Computed values

| Formula | Space group | System | Theory | V/N [A^3/atom] |
|---|---|---|---|---|
| PbLa2TiO6 | R-3 | at 3 GPa | DFT-PBE | 14.9 |